Calculated properties

Q: What does r2SCAN give for tetragonal ThOS (space group P4/nmm)?
A: The lattice parameter a is 3.977 angstrom and the lattice constant c is 6.772 angstrom.
As measured, ThOS (P4/nmm) has a = 3.973, c = 6.733 Å (PbFCl type, single crystal).

Task: estimate the PBE result for rhombohedral LaYAlGaO$_{6}$ (space group R3).
Answer: lattice parameter a 5.456 angstrom and lattice constant c 13.22 angstrom

Q: What does PBE give for the $\mathrm{O_{N}}$ defect (site 2 of 2) in β-Si$_{3}$N$_{4}$ (1 of 16 replaced)?
A: The lattice parameter a is 7.620 angstrom, the lattice constant c is 2.981 angstrom, the average distance from the dopant site to its 3 nearest neighbors is 1.818 angstrom and the relative change in volume per atom is 0.810 %.

Q: What does PBE+D3(BJ) give for hexagonal niobium molybdenum selenide (NbMoSe$_{4}$) (space group P-6m2)?
A: The lattice parameter a is 3.364 angstrom and the lattice constant c is 12.29 angstrom.